Relaxed structures from a DFT study of these cases:
- an As vacancy with added N near the interface of Al2O3 on As-terminated In0.5Ga0.5As(001)
- an As vacancy near the interface of Al2O3 on As-terminated In0.5Ga0.5As(001)

They can include metastable forms and reference structures, such as a clean host or a free molecule. Learned potentials proposed many of the starting structures, and made any amorphous part.

A periodic cell (Al58As55Ga24H4In24NO81), relaxed in r2SCAN:
247
Lattice="11.849 0 0 0 11.7451 0 -0.5169 -0.4714 31.2563" pbc="T T T"
As 0.944 0.75 0.219
As 7.939 2.066 0.218
As 4.144 4.731 0.209
As 8.12 7.744 0.263
As 10.658 4.862 0.423
H 5.248 5.761 0.39
As 0.682 6.523 0.502
As 3.472 9.367 0.631
As 9.598 9.71 0.647
In 11.816 2.771 1.563
In 5.795 8.736 1.56
Ga 2.659 11.486 1.604
Ga 8.519 0.021 1.746
In 5.729 2.968 1.679
Ga 2.633 5.734 1.912
Ga 9.012 5.964 1.881
In 11.698 8.634 1.891
As 4.11 1.333 3.029
As 10.084 1.409 3.116
As 7.391 4.437 3.13
As 4.186 7.217 3.201
As 7.25 10.195 3.224
As 1.419 4.138 3.313
As 1.4 10.16 3.318
As 10.142 7.317 3.536
Ga 8.695 2.855 4.592
In 5.657 -0.054 4.658
Ga 2.849 2.753 4.696
In 5.718 5.745 4.709
Ga 2.81 8.667 4.695
In 11.589 11.651 4.681
In 11.723 5.669 4.795
Ga 8.652 8.784 4.788
As 7.322 1.392 6.105
As 1.411 1.332 6.159
As 4.167 4.239 6.194
As 10.02 4.26 6.187
As 1.454 7.215 6.194
As 7.282 7.261 6.192
As 4.126 10.182 6.174
As 10.036 10.22 6.23
Ga 8.665 -0.05 7.633
In 11.666 2.816 7.642
Ga 2.792 5.737 7.635
Ga 8.668 5.785 7.629
In 11.664 8.693 7.636
Ga 2.754 11.622 7.646
In 5.766 2.807 7.67
In 5.712 8.73 7.685
As 4.131 1.347 9.123
As 10.039 1.375 9.121
As 1.402 4.316 9.116
As 7.319 4.33 9.135
As 4.121 7.209 9.123
As 10.037 7.245 9.112
As 1.401 10.163 9.132
As 7.326 10.224 9.129
In 5.731 -0.087 10.63
In 11.648 -0.094 10.577
Ga 2.778 2.847 10.566
Ga 8.696 2.865 10.576
In 5.687 5.755 10.631
In 11.617 5.764 10.587
Ga 2.754 8.664 10.584
Ga 8.687 8.742 10.586
As 1.377 1.426 12.026
As 7.298 7.263 12.038
As 4.158 10.103 12.039
As 7.289 1.477 12.078
As 4.101 4.269 12.127
As 10.076 4.255 12.088
As 1.351 7.228 12.075
As 10.073 10.209 12.082
Ga 2.791 -0.083 13.345
Ga 8.647 5.748 13.435
Ga 8.708 0.027 13.46
In -0.116 2.888 13.64
Ga 2.638 5.696 13.555
In -0.2 8.713 13.585
In 5.74 8.679 13.617
In 5.715 2.873 13.701
As 9.966 7.169 14.924
As 1.488 10.321 14.927
As 7.418 10.303 14.902
As 4.063 1.229 14.964
As 4.002 7.167 14.957
As 10.044 1.471 15.095
As 7.298 4.489 15.089
As 1.444 4.251 15.246
Ga 8.745 8.792 16.342
In 11.401 11.364 16.338
In 5.681 -0.193 16.434
Ga 2.874 8.845 16.369
In 11.532 5.777 16.506
Ga 8.644 3.022 16.55
In 5.492 5.778 16.627
Ga 2.857 2.49 16.697
As 0.762 7.975 17.54
As 6.602 8.002 17.551
H 8.458 0.377 17.741
As 7.326 1.39 17.807
As 4.693 3.629 17.838
As 4.714 9.603 17.924
As 10.666 9.485 17.986
N 2.103 1.951 18.342
As 9.975 4.522 18.251
H 1.069 7.715 18.998
Al 2.728 3.518 19.209
O 9.569 -0.288 19.74
O 1.389 4.586 19.742
Al -0.18 3.687 19.841
O 6.882 5.907 19.84
Al 1.57 1.133 19.916
O -0.078 1.901 19.928
Al 8.63 5.711 19.983
Al 6.911 7.834 19.955
Al 7.444 1.743 20.249
O 6.925 9.611 20.206
O 4.541 0.4 20.258
O 8.792 7.488 20.386
Al 10.373 1.006 20.497
O 9.124 2.309 20.517
O 3.864 5.075 20.637
Al 8.307 10.652 20.559
Al 5.604 10.838 20.614
O 6.097 2.811 20.721
Al 4.482 2.004 20.78
O 2.692 2.434 20.842
Al 5.456 5.718 20.888
O 1.163 -0.213 20.991
O 7.112 0.158 20.985
Al 2.223 5.722 20.998
O 5.458 7.507 21.095
O 2.646 7.459 21.352
O 0.383 6.36 21.546
O 11.144 3.818 21.574
O 8.763 4.954 21.599
Al 9.874 8.226 21.65
O -0.279 8.881 21.764
O 9.145 9.845 21.887
Al 9.342 3.311 22.004
Al 4.118 8.307 21.983
O 4.718 10.041 21.989
Al 0.706 10.401 22.221
O 10.525 0.713 22.267
Al 1.103 7.816 22.307
O 6.275 5.131 22.423
O 4.449 2.639 22.537
Al 6.182 3.336 22.473
O 1.961 4.718 22.507
O 7.797 2.534 22.625
Al 0.184 4.978 22.584
Al 2.693 3.135 22.663
Al 7.937 5.892 22.919
O 1.978 9.388 22.929
O 9.302 7.157 22.98
Al 9.78 10.827 23.212
Al 11.405 1.836 23.339
O 1.245 2.348 23.317
Al 4.806 10.962 23.562
O 10.093 2.987 23.668
O 4.102 7.707 23.692
O -0.365 10.72 23.747
O 5.908 0.719 23.761
O 8.497 0.005 23.981
Al 7.489 1.463 24.001
O 1.231 7.318 24.039
O 3.542 0.495 24.096
O 7.105 7.061 24.224
O 6.149 3.13 24.325
O -0.398 5.164 24.284
O 6.152 9.977 24.342
Al 4.638 1.932 24.41
O 8.328 4.852 24.38
Al 2.581 8.566 24.51
O 9.097 9.431 24.529
O 3.217 3.264 24.61
Al 8.825 7.709 24.617
Al 5.397 7.17 24.755
O 3.777 9.951 24.822
Al 9.972 4.292 24.885
Al 7.734 10.433 24.933
O -0.077 1.395 25.034
Al 6.692 4.623 25.097
Al 1.533 2.369 25.196
O 5.122 5.465 25.245
Al 0.829 6.091 25.265
Al -0.115 -0.316 25.354
Al 3.034 -0.317 25.649
O 7.93 1.64 25.79
Al 3.604 4.59 25.772
O 2.478 5.877 25.899
O 1.366 10.716 25.91
O 9.578 6.944 25.952
Al 5.335 9.823 25.963
O 4.952 1.943 26.247
O 0.975 3.648 26.236
O 2.46 1.271 26.273
O 5.337 8.068 26.297
O 2.243 8.414 26.28
O 10.323 -0.026 26.446
O 9.874 3.444 26.428
Al 9.578 1.635 26.552
O 7.126 10.23 26.571
Al 6.576 2.311 26.727
O 6.832 4.078 26.743
O 0.315 6.682 26.867
O 4.427 11.078 26.858
Al 10.613 7.511 27.226
O 11.165 9.209 27.254
Al 1.154 9.527 27.313
O 3.523 3.837 27.427
Al 2.158 6.958 27.432
Al 3.514 2.016 27.509
Al 1.101 3.626 27.967
Al 5.218 7.591 28.028
Al 10.639 10.785 27.962
O 3.841 6.5 28.221
Al 7.702 9.995 28.237
O 9.405 1.897 28.332
Al 9.699 3.679 28.266
Al 6.764 4.816 28.341
O 6.918 2.005 28.4
O 6.598 6.552 28.423
O 8.407 8.439 28.374
O 0.476 11.101 28.361
O 1.865 2.11 28.608
O 1.795 8.418 28.631
Al 4.763 11.194 28.621
O 11.352 4.07 28.691
O 1.685 5.26 28.693
O 9.066 11.084 28.704
O 8.474 4.88 28.757
O 10.359 6.726 28.822
O 4.718 9.128 28.775
O 4.464 1.312 28.878
Al 3.619 4.867 28.949
O 6.56 11.154 28.988
Al 8.451 6.83 29.082
Al 8.023 0.787 29.168
O 5.426 4.068 29.209
O 2.987 11.015 29.168
Al 1.564 0.437 29.325
Al -0.078 5.697 29.352
Al 3.071 9.252 29.564
Al 5.685 2.322 29.668
H 9.498 9.447 30.473

A periodic cell (Al58As55Ga24H4In24NO81), relaxed in r2SCAN:
247
Lattice="11.849 0 0 0 11.7451 0 -0.5169 -0.4714 31.2563" pbc="T T T"
As 0.935 0.734 0.229
As 7.943 2.065 0.228
As 4.137 4.715 0.209
As 8.117 7.74 0.262
As 10.649 4.837 0.423
H 5.247 5.737 0.403
As 0.671 6.505 0.518
As 3.467 9.347 0.63
As 9.602 9.7 0.652
In 11.807 2.752 1.582
In 5.787 8.721 1.577
Ga 2.65 11.46 1.617
In 5.724 2.939 1.703
Ga 8.525 0.004 1.766
Ga 2.628 5.712 1.924
Ga 9.005 5.941 1.881
In 11.688 8.612 1.917
As 4.106 1.299 3.039
As 10.087 1.385 3.136
As 7.389 4.416 3.138
As 4.186 7.19 3.211
As 7.255 10.171 3.235
As 1.419 4.112 3.324
As 1.401 10.134 3.333
As 10.132 7.284 3.545
Ga 8.694 2.83 4.612
Ga 2.847 2.72 4.713
In 5.718 5.718 4.728
Ga 2.812 8.638 4.713
In 11.595 11.624 4.707
In 5.659 11.662 4.676
In 11.721 5.641 4.812
Ga 8.652 8.752 4.809
As 7.328 1.36 6.118
As 1.421 1.297 6.183
As 4.171 4.199 6.204
As 10.025 4.227 6.203
As 1.458 7.181 6.208
As 7.287 7.226 6.21
As 4.134 10.145 6.188
As 10.045 10.183 6.244
Ga 8.677 -0.084 7.651
In 5.768 2.767 7.693
In 11.671 2.781 7.665
Ga 2.795 5.693 7.65
Ga 8.675 5.749 7.654
In 5.72 8.696 7.709
In 11.673 8.657 7.662
Ga 2.769 11.579 7.675
As 10.05 1.335 9.14
As 1.412 4.272 9.135
As 4.13 7.16 9.13
As 10.05 7.204 9.134
As 7.345 10.185 9.141
As 4.154 1.294 9.153
As 7.326 4.286 9.153
As 1.415 10.119 9.155
In 11.665 -0.13 10.604
Ga 2.78 2.786 10.586
Ga 8.704 2.823 10.604
In 5.694 5.713 10.649
In 11.633 5.723 10.617
Ga 2.767 8.601 10.606
Ga 8.709 8.713 10.612
In 5.774 -0.13 10.671
As 7.314 7.221 12.047
As 4.193 10.037 12.039
As 1.392 1.376 12.059
As 7.352 1.412 12.13
As 4.112 4.211 12.132
As 10.083 4.213 12.109
As 1.362 7.179 12.108
As 10.093 10.174 12.108
Ga 2.81 -0.177 13.352
Ga 8.664 5.722 13.457
Ga 8.806 0.003 13.564
Ga 2.639 5.612 13.571
In 5.77 8.629 13.642
In -0.174 8.702 13.619
In -0.151 2.812 13.675
In 5.729 2.805 13.694
As 4.058 1.179 14.946
As 9.978 7.158 14.933
As 1.493 10.278 14.939
As 7.446 10.263 14.926
As 4.018 7.083 14.954
As 7.339 4.394 15.091
As 10.21 1.324 15.244
As 1.424 4.169 15.274
Ga 2.892 8.797 16.326
Ga 8.856 8.837 16.371
In 5.663 11.489 16.42
Ga 8.743 2.923 16.502
In 11.551 5.772 16.494
In 5.507 5.655 16.573
Ga 2.656 2.204 16.727
In 0.169 -0.093 16.797
As 6.612 7.933 17.501
As 0.79 7.96 17.54
H 8.441 0.322 17.743
As 7.331 1.356 17.77
As 4.532 3.44 17.77
N 1.666 1.05 17.86
As 4.713 9.526 17.904
As 10.76 9.539 17.998
As 9.966 4.539 18.244
H 1.13 7.66 18.986
Al 2.975 3.974 19.398
O 9.601 -0.228 19.729
Al 1.517 1.075 19.704
O 1.38 4.699 19.736
Al -0.186 3.771 19.842
O 6.853 5.896 19.817
O -0.054 1.996 19.876
Al 6.905 7.851 19.897
Al 8.608 5.713 19.956
O 4.551 0.358 20.201
Al 7.447 1.743 20.192
O 6.946 9.624 20.165
O 2.712 2.418 20.348
O 8.756 7.488 20.378
Al 10.405 1.074 20.47
O 9.112 2.341 20.521
O 3.79 5.178 20.536
Al 8.331 10.679 20.502
Al 4.443 1.979 20.635
Al 5.632 10.835 20.589
O 6.076 2.783 20.69
O 1.105 -0.161 20.934
Al 5.444 5.761 20.861
O 7.13 0.168 20.964
Al 2.11 5.859 21.018
O 5.437 7.532 21.069
O 2.62 7.537 21.375
O 11.142 3.865 21.585
O 8.728 4.975 21.59
O 0.365 6.419 21.584
Al 9.849 8.251 21.616
O -0.305 8.926 21.755
O 9.131 9.875 21.857
Al 9.312 3.339 22.003
Al 4.123 8.352 21.977
O 4.732 10.068 21.986
O 10.533 0.778 22.248
Al 0.673 10.465 22.179
Al 1.069 7.904 22.335
O 4.32 2.689 22.4
Al 6.122 3.328 22.424
O 6.21 5.139 22.386
O 1.961 4.79 22.494
O 7.767 2.588 22.64
Al 0.156 5.021 22.608
Al 2.708 3.272 22.866
Al 7.9 5.919 22.895
O 1.94 9.466 22.937
O 9.293 7.173 22.959
Al 9.76 10.859 23.177
Al 11.401 1.896 23.32
O 1.246 2.43 23.334
Al 4.795 11.003 23.548
O 5.881 0.777 23.707
O 10.081 3.037 23.669
O 4.086 7.749 23.685
O 11.454 10.753 23.721
O 8.488 0.032 23.969
Al 7.477 1.479 23.974
O 1.209 7.383 24.049
O 3.531 0.536 24.11
O 7.082 7.106 24.179
O 6.045 3.179 24.273
O 11.438 5.206 24.304
O 6.144 10.046 24.346
Al 4.634 1.944 24.446
O 8.28 4.881 24.371
Al 2.565 8.627 24.513
O 9.086 9.453 24.506
O 3.233 3.317 24.641
Al 8.816 7.73 24.59
Al 5.385 7.213 24.746
O 3.771 9.991 24.816
Al 9.936 4.341 24.891
Al 7.738 10.457 24.933
O -0.078 1.404 25.002
Al 6.646 4.628 25.081
Al 1.485 2.367 25.241
Al -0.142 -0.305 25.33
O 5.102 5.514 25.256
Al 0.793 6.171 25.276
Al 3.021 -0.293 25.657
O 7.895 1.675 25.768
Al 3.596 4.647 25.818
O 2.435 5.9 25.903
O 9.573 6.966 25.929
O 1.348 10.739 25.892
Al 5.334 9.863 25.964
O 2.455 1.295 26.287
O 4.946 1.958 26.259
O 0.952 3.647 26.268
O 5.332 8.107 26.288
O 2.239 8.446 26.284
O 10.306 0.012 26.434
O 9.846 3.473 26.425
Al 9.545 1.666 26.547
O 7.13 10.254 26.569
O 6.798 4.089 26.729
Al 6.563 2.321 26.754
O 0.287 6.739 26.877
O 4.416 11.104 26.863
Al 10.567 7.554 27.238
O 11.146 9.249 27.248
Al 1.139 9.556 27.313
O 3.514 3.861 27.444
Al 2.131 6.987 27.449
Al 3.5 2.039 27.538
Al 1.087 3.648 27.995
Al 5.201 7.617 28.019
Al 10.634 10.828 27.958
O 3.827 6.519 28.207
Al 7.708 10.005 28.234
O 9.39 1.915 28.324
Al 9.685 3.698 28.274
Al 6.748 4.843 28.328
O 8.427 8.446 28.339
O 0.474 11.136 28.348
O 6.912 2.021 28.418
O 6.584 6.581 28.409
O 1.864 2.131 28.628
O 1.779 8.449 28.633
Al 4.757 11.21 28.631
O 11.337 4.09 28.699
O 8.457 4.901 28.743
O 1.667 5.293 28.697
O 9.062 11.102 28.704
O 10.343 6.743 28.827
O 4.703 9.15 28.769
O 4.465 1.332 28.889
Al 3.612 4.894 28.971
O 6.557 11.158 28.984
Al 8.439 6.849 29.092
Al 8.011 0.795 29.186
O 5.423 4.093 29.208
O 2.982 11.035 29.176
Al 1.556 0.452 29.346
Al -0.099 5.717 29.373
Al 3.06 9.271 29.573
Al 5.679 2.35 29.694
H 9.519 9.439 30.483

A periodic cell (Al58As55Ga24H4In24NO81, charge +1, net moment 1 μB), relaxed in r2SCAN:
247
Lattice="11.849 0 0 0 11.7451 0 -0.5169 -0.4714 31.2563" pbc="T T T"
As 0.935 0.737 0.234
As 7.941 2.06 0.207
As 4.132 4.702 0.189
As 8.153 7.715 0.265
As 10.653 4.849 0.41
H 5.224 5.745 0.375
As 0.671 6.518 0.475
As 9.603 9.703 0.635
As 3.983 9.912 0.636
In 11.805 2.775 1.576
Ga 8.54 0.019 1.749
In 5.752 2.973 1.675
In 5.973 8.632 1.705
Ga 2.626 11.657 1.749
Ga 2.599 5.685 1.874
Ga 9.039 5.944 1.898
In 11.679 8.614 1.895
As 4.156 1.387 3.1
As 10.093 1.407 3.12
As 7.407 4.439 3.125
As 4.131 7.229 3.135
As 1.418 4.128 3.325
As 1.424 10.13 3.293
As 7.326 10.213 3.291
As 10.157 7.304 3.553
Ga 8.71 2.853 4.616
In 5.682 -0.063 4.707
Ga 2.864 2.783 4.746
In 5.738 5.776 4.682
Ga 2.827 8.678 4.721
In 11.62 11.654 4.682
In 11.738 5.664 4.825
Ga 8.707 8.783 4.846
As 7.351 1.391 6.122
As 1.441 1.322 6.17
As 10.04 4.246 6.2
As 4.199 4.273 6.189
As 1.482 7.209 6.202
As 7.3 7.259 6.196
As 4.151 10.165 6.191
As 10.099 10.22 6.253
Ga 8.706 -0.056 7.657
In 5.787 2.812 7.685
In 11.686 2.798 7.668
Ga 2.817 5.734 7.662
Ga 8.683 5.767 7.652
In 5.74 8.716 7.72
In 11.705 8.683 7.679
Ga 2.781 11.607 7.678
As 4.172 1.328 9.135
As 10.069 1.359 9.144
As 1.428 4.298 9.123
As 4.151 7.188 9.138
As 10.064 7.224 9.12
As 7.367 10.21 9.133
As 7.342 4.313 9.154
As 1.44 10.147 9.162
In -0.169 -0.11 10.613
Ga 2.794 2.81 10.582
Ga 8.718 2.845 10.609
In 11.644 5.742 10.614
Ga 2.787 8.627 10.617
Ga 8.726 8.732 10.611
In 5.79 -0.102 10.662
In 5.708 5.733 10.66
As 7.332 7.241 12.043
As 4.214 10.062 12.035
As 1.408 1.399 12.054
As 7.364 1.431 12.128
As 4.123 4.227 12.129
As 10.098 4.234 12.106
As 1.374 7.199 12.101
As 10.107 10.188 12.105
Ga 2.822 -0.159 13.348
Ga 8.675 5.739 13.458
Ga 8.818 0.016 13.564
Ga 2.646 5.627 13.569
In 5.786 8.644 13.643
In -0.164 8.713 13.621
In -0.138 2.831 13.676
In 5.737 2.819 13.696
As 4.069 1.19 14.943
As 4.031 7.095 14.946
As 9.992 7.169 14.935
As 1.507 10.291 14.932
As 7.462 10.273 14.924
As 7.348 4.405 15.087
As 10.224 1.335 15.237
As 1.44 4.182 15.271
Ga 2.901 8.805 16.322
Ga 8.869 8.846 16.374
In 5.674 11.495 16.412
Ga 8.754 2.931 16.496
In 11.563 5.778 16.494
In 5.512 5.66 16.572
Ga 2.671 2.202 16.732
In 0.182 -0.087 16.794
As 6.621 7.935 17.496
As 0.804 7.966 17.534
H 8.45 0.327 17.73
As 7.34 1.36 17.755
As 4.536 3.442 17.776
N 1.677 1.055 17.865
As 4.725 9.534 17.898
As 10.775 9.546 17.998
As 9.971 4.533 18.232
H 1.155 7.669 18.978
Al 2.969 3.963 19.401
O 9.585 -0.252 19.72
Al 1.518 1.06 19.711
O 1.372 4.684 19.734
Al -0.191 3.748 19.833
O 6.845 5.882 19.811
O -0.059 1.972 19.873
Al 8.602 5.698 19.944
Al 6.899 7.833 19.894
O 4.531 0.341 20.192
Al 7.44 1.726 20.177
O 6.934 9.602 20.169
O 2.705 2.416 20.379
O 8.752 7.47 20.371
Al 10.394 1.049 20.456
O 9.106 2.319 20.508
O 3.782 5.161 20.544
Al 8.316 10.66 20.5
Al 4.442 1.961 20.632
Al 5.613 10.813 20.572
O 6.07 2.768 20.683
O 1.113 -0.179 20.937
O 7.113 0.152 20.947
Al 5.437 5.743 20.858
Al 2.099 5.841 21.02
O 5.428 7.512 21.068
O 2.608 7.517 21.382
O 11.132 3.844 21.574
O 8.721 4.954 21.577
O 0.355 6.402 21.591
Al 9.845 8.232 21.608
O -0.311 8.909 21.759
O 9.123 9.853 21.851
Al 9.306 3.319 21.986
Al 4.113 8.33 21.975
O 4.717 10.047 21.977
O 10.523 0.747 22.235
Al 0.675 10.444 22.177
Al 1.059 7.883 22.347
O 4.324 2.654 22.406
Al 6.121 3.309 22.416
O 6.207 5.119 22.383
O 1.947 4.759 22.489
O 7.762 2.566 22.629
Al 0.144 4.996 22.6
Al 2.694 3.23 22.824
Al 7.898 5.898 22.882
O 9.287 7.151 22.951
O 1.931 9.442 22.951
Al 9.761 10.838 23.164
Al 11.39 1.863 23.308
O 1.237 2.388 23.319
Al 4.787 10.978 23.537
O 5.877 0.749 23.702
O 10.074 3.009 23.653
O 4.075 7.729 23.687
O 11.454 10.739 23.718
O 8.484 0.004 23.958
Al 7.475 1.449 23.955
O 3.524 0.507 24.102
O 1.199 7.361 24.067
O 7.077 7.079 24.177
O 6.04 3.158 24.268
O 11.429 5.18 24.298
O 6.134 10.015 24.336
Al 4.625 1.923 24.418
O 8.278 4.86 24.358
Al 2.556 8.601 24.523
O 9.082 9.427 24.505
O 3.216 3.29 24.62
Al 8.811 7.706 24.581
Al 5.381 7.192 24.737
O 3.761 9.965 24.821
Al 9.927 4.312 24.87
Al 7.73 10.43 24.918
O -0.097 1.393 25.004
Al 6.641 4.613 25.061
Al 1.481 2.352 25.219
O 5.095 5.493 25.247
Al -0.143 -0.322 25.325
Al 0.789 6.127 25.277
Al 3.011 -0.316 25.649
O 7.898 1.652 25.749
Al 3.59 4.619 25.79
O 2.437 5.881 25.903
O 9.563 6.947 25.926
O 1.338 10.717 25.906
Al 5.325 9.842 25.953
O 4.936 1.931 26.242
O 0.952 3.636 26.249
O 2.441 1.273 26.275
O 5.329 8.085 26.284
O 2.235 8.426 26.312
O 10.304 -0.018 26.429
O 9.845 3.451 26.408
Al 9.549 1.641 26.521
O 7.12 10.242 26.559
Al 6.558 2.301 26.718
O 6.795 4.068 26.711
O 0.286 6.701 26.888
O 4.405 11.078 26.864
Al 10.568 7.528 27.221
O 11.144 9.219 27.258
Al 1.13 9.533 27.325
O 3.512 3.837 27.423
Al 2.133 6.951 27.445
Al 3.498 2.017 27.51
Al 10.621 10.802 27.949
Al 1.081 3.623 27.976
Al 5.204 7.585 28.005
Al 9.68 3.676 28.244
O 3.825 6.496 28.214
Al 7.691 9.992 28.224
O 9.385 1.893 28.304
Al 6.744 4.808 28.311
O 8.393 8.432 28.349
O 6.902 1.999 28.389
O 6.583 6.546 28.403
O 0.457 11.108 28.367
O 1.854 2.11 28.615
Al 4.752 11.203 28.621
O 11.329 4.071 28.681
O 8.452 4.872 28.733
O 1.668 5.264 28.683
O 1.768 8.413 28.673
O 9.051 11.083 28.699
O 10.322 6.725 28.811
O 4.696 9.107 28.773
O 4.449 1.311 28.879
Al 3.611 4.861 28.947
O 6.544 11.145 28.98
Al 8.424 6.82 29.055
Al 8.012 0.785 29.156
O 5.416 4.066 29.196
O 2.967 11.007 29.165
Al 1.547 0.44 29.332
Al -0.105 5.704 29.325
Al 3.062 9.247 29.541
Al 5.676 2.323 29.665
H 9.504 9.424 30.459

A periodic cell (Al58As55Ga24H4In24NO81, charge +2), relaxed in r2SCAN:
247
Lattice="11.849 0 0 0 11.7451 0 -0.5169 -0.4714 31.2563" pbc="T T T"
As 7.946 2.069 0.194
As 4.121 4.711 0.163
As 0.591 6.528 0.219
As 8.283 7.789 0.198
As 0.938 0.722 0.273
As 10.62 4.82 0.31
H 5.206 5.757 0.363
As 9.71 9.788 0.608
As 3.744 9.534 0.906
In 6.194 8.858 1.453
In -0.02 2.826 1.557
In 5.699 2.977 1.613
Ga 8.584 0.084 1.738
Ga 2.461 5.774 1.659
Ga 9.093 5.951 1.846
In 11.747 8.577 1.803
Ga 2.564 11.62 1.845
As 3.869 7.638 2.62
As 7.391 4.472 3.016
As 4.146 1.394 3.069
As 10.087 1.511 3.103
As 1.437 4.24 3.254
As 1.263 10.202 3.343
As 7.367 10.29 3.271
As 10.179 7.339 3.491
Ga 8.689 2.921 4.607
In 5.68 -0.019 4.69
In 11.545 0.044 4.727
Ga 2.858 2.852 4.66
Ga 2.74 8.774 4.655
In 11.735 5.708 4.798
In 5.943 5.757 4.758
Ga 8.763 8.846 4.788
As 1.451 1.418 6.137
As 7.337 1.449 6.098
As 4.178 4.381 6.101
As 4.129 10.202 6.136
As 10.031 4.305 6.179
As 1.482 7.262 6.158
As 7.346 7.383 6.197
As 10.082 10.281 6.256
Ga 2.78 -0.075 7.638
In 5.776 2.897 7.645
Ga 2.809 5.814 7.646
Ga 8.681 0 7.659
In 11.68 2.86 7.662
Ga 8.703 5.822 7.66
In 11.718 8.744 7.657
In 5.709 8.793 7.711
As 4.167 1.4 9.089
As 10.065 1.409 9.127
As 1.43 4.362 9.099
As 7.336 4.371 9.133
As 4.152 7.239 9.126
As 10.076 7.291 9.106
As 1.446 10.214 9.133
As 7.348 10.267 9.125
In -0.173 -0.063 10.605
In 5.776 -0.032 10.649
Ga 2.788 2.863 10.567
Ga 8.712 2.891 10.598
In 11.644 5.797 10.61
Ga 2.782 8.686 10.603
Ga 8.719 8.784 10.605
In 5.704 5.78 10.66
As 1.406 1.447 12.038
As 7.333 7.285 12.033
As 4.211 10.118 12.015
As 7.36 1.479 12.118
As 4.12 4.268 12.118
As 10.095 4.279 12.088
As 1.375 7.254 12.086
As 10.105 10.231 12.095
Ga 2.814 -0.117 13.341
Ga 8.673 5.776 13.456
Ga 8.812 0.054 13.56
Ga 2.639 5.67 13.56
In -0.171 8.75 13.622
In 5.78 8.69 13.629
In -0.143 2.874 13.669
In 5.731 2.858 13.699
As 4.066 1.218 14.939
As 4.031 7.135 14.929
As 9.992 7.195 14.937
As 1.506 10.326 14.923
As 7.46 10.302 14.918
As 7.348 4.438 15.084
As 10.222 1.369 15.226
As 1.44 4.218 15.261
Ga 2.898 8.833 16.319
In 5.67 -0.227 16.411
Ga 8.861 8.869 16.376
Ga 8.753 2.958 16.498
In 11.56 5.798 16.503
In 5.498 5.688 16.561
Ga 2.673 2.218 16.741
In 0.176 -0.063 16.79
As 6.618 7.948 17.504
As 0.804 7.992 17.528
H 8.447 0.349 17.719
As 7.337 1.381 17.751
As 4.527 3.476 17.771
N 1.673 1.07 17.869
As 4.727 9.553 17.899
As 10.771 9.57 17.995
As 9.982 4.532 18.246
H 1.163 7.707 18.972
Al 2.966 3.957 19.419
O 9.562 -0.262 19.723
Al 1.518 1.047 19.718
O 1.366 4.671 19.77
O 6.835 5.868 19.828
O -0.064 1.955 19.891
Al -0.194 3.734 19.865
Al 6.886 7.811 19.908
Al 8.595 5.681 19.955
O 4.502 0.311 20.211
Al 7.43 1.712 20.177
O 6.918 9.576 20.192
O 2.708 2.403 20.383
O 8.747 7.454 20.37
Al 10.381 1.034 20.455
O 9.098 2.306 20.518
Al 8.298 10.641 20.503
O 3.773 5.136 20.58
Al 5.591 10.784 20.576
Al 4.429 1.927 20.661
O 6.052 2.744 20.694
O 1.118 -0.203 20.943
O 7.092 0.135 20.938
Al 5.428 5.721 20.878
Al 2.086 5.813 21.064
O 5.41 7.488 21.092
O 2.583 7.487 21.429
O 11.136 3.813 21.614
O 8.713 4.929 21.586
Al 9.836 8.213 21.608
O 0.339 6.364 21.656
O -0.314 8.879 21.766
O 9.119 9.838 21.851
Al 9.302 3.297 22.002
Al 4.093 8.298 22.005
O 4.698 10.016 21.992
O 10.515 0.724 22.237
Al 0.684 10.41 22.175
O 4.319 2.611 22.431
Al 6.114 3.279 22.429
O 6.199 5.09 22.405
Al 1.03 7.849 22.402
O 1.952 4.739 22.536
O 7.756 2.542 22.639
Al 0.149 4.956 22.665
Al 2.696 3.206 22.846
Al 7.888 5.866 22.894
O 9.265 7.128 22.944
O 1.921 9.407 22.983
Al 9.774 10.847 23.137
Al 11.394 1.844 23.307
O 1.241 2.362 23.324
Al 4.778 10.939 23.547
O 5.879 0.707 23.707
O 10.068 2.977 23.675
O 4.053 7.698 23.724
O 11.453 10.706 23.714
O 8.481 -0.03 23.949
Al 7.477 1.417 23.956
O 3.521 0.457 24.128
O 7.07 7.043 24.213
O 1.128 7.366 24.152
O 6.031 3.12 24.285
O 6.117 9.969 24.347
Al 4.625 1.875 24.424
O 8.265 4.831 24.375
O 11.427 5.142 24.368
O 9.079 9.396 24.523
O 3.216 3.239 24.642
Al 8.817 7.678 24.574
Al 2.534 8.574 24.558
Al 5.371 7.17 24.766
Al 9.91 4.277 24.894
O 3.758 9.923 24.858
Al 7.722 10.397 24.896
O -0.081 1.341 24.99
Al 6.615 4.589 25.064
Al 1.492 2.292 25.231
Al -0.132 -0.37 25.32
O 5.063 5.469 25.264
Al 0.703 6.15 25.39
Al 3.005 -0.369 25.678
O 7.922 1.618 25.745
Al 3.552 4.585 25.799
O 2.374 5.833 25.944
O 9.65 6.93 25.881
O 1.336 10.649 25.922
Al 5.321 9.817 25.974
O 4.957 1.824 26.243
O 2.444 1.211 26.303
O 0.972 3.54 26.298
O 5.335 8.064 26.327
O 9.836 3.421 26.432
O 2.224 8.36 26.353
O 10.355 -0.026 26.467
Al 9.566 1.618 26.534
O 7.12 10.243 26.55
Al 6.571 2.252 26.7
O 6.774 4.027 26.711
O 4.355 10.97 26.956
O 0.243 6.632 27.121
Al 10.342 7.655 27.304
O 11.17 9.227 27.311
O 3.57 3.762 27.409
Al 1.155 9.479 27.373
Al 3.538 1.944 27.509
Al 2.197 6.903 27.486
Al 1.108 3.524 28.018
Al 5.215 7.549 28.038
Al 10.704 10.83 27.99
O 8.537 8.367 28.145
O 3.871 6.429 28.212
Al 7.764 9.947 28.172
O 9.414 1.853 28.33
Al 9.696 3.644 28.275
Al 6.745 4.77 28.304
O 6.92 1.91 28.364
O 6.613 6.527 28.418
O 0.559 11.062 28.421
O 11.354 4.074 28.637
O 1.912 2.038 28.67
O 8.441 4.825 28.729
O 1.753 5.171 28.657
O 1.82 8.357 28.725
O 9.098 11.037 28.705
Al 4.777 11.102 28.702
O 10.239 6.698 28.811
O 4.475 1.228 28.892
Al 3.632 4.784 28.929
Al -0.047 5.801 28.934
O 4.714 9.013 28.908
Al 8.417 6.777 29.03
O 6.591 11.03 29.006
Al 8.045 0.736 29.159
O 5.443 4.004 29.2
Al 1.634 0.379 29.426
O 3.055 10.909 29.428
Al 5.707 2.26 29.639
Al 3.087 9.125 29.688
H 9.598 9.522 30.431
